First-principles data

compound  space group  method  ΔE_f [eV/atom]  experiment
Al2V3O8  P43212  r2SCAN meta-GGA  -2.8  -
trigonal RbTl3V2O7  P-3m1  r2SCAN meta-GGA  -2.0  -
trigonal CaSc2Zr6C4O8  P-3m1  r2SCAN meta-GGA  -2.5  -
tetragonal scheelite BiVO4  I41/a  r2SCAN+rVV10  -2.2  -
Zr6Ta5C10O2  P-3m1  r2SCAN meta-GGA  -1.2  -
rhombohedral Ta10C9  R-3m  r2SCAN meta-GGA  -0.7  TaC0.90 (alloy, γ, Fm-3m): formation enthalpy = -132.8 kJ/mol (298 K)
monoclinic Ca5LaCu16Al7  Cm  r2SCAN meta-GGA  -0.2  -
rhombohedral La3InO6  R-3  r2SCAN meta-GGA  -3.2  -
rhombohedral PbAs4O12  R-3  r2SCAN meta-GGA  -1.2  -
hexagonal Sc3Zr2Pt3  P6_3/mcm  r2SCAN meta-GGA  -1.0  -
CsZr2I5  P-1  r2SCAN+rVV10  -1.2  -
triclinic Er6MnAl5O18  P-1  r2SCAN meta-GGA  -3.6  -
Na2ZrAl5Si2  I4/mmm  r2SCAN+rVV10  -0.1  -
monoclinic Tl15Sr16AuBr32Cl16  P2  r2SCAN meta-GGA  -1.9  -
monoclinic KNa3Ba2O4  P2_1/m  r2SCAN+rVV10  -1.9  -
monoclinic BiMg8RhSn14O40  Pm  HSE06 hybrid DFT  -1.8  -
NaCa3Mn8O16  Pm  r2SCAN+U  -2.3  -
monoclinic BaCuN  C2/c  r2SCAN+rVV10  -0.5  -
GaAl4N5  P21  r2SCAN+rVV10  -1.5  -
orthorhombic Eu2NiN  Cmcm  r2SCAN meta-GGA  -0.6  -
monoclinic Li11Nb3WO15(O2)  Cm  HSE06 hybrid DFT  -2.3  -
monoclinic Bi6Zr5Se16  C2/m  rev-vdW-DF2  -0.8  -
orthorhombic LaNiCu  Pnma  r2SCAN meta-GGA  -0.2  -
monoclinic GdIn6GaSe20  P2_1  r2SCAN meta-GGA  -0.6  -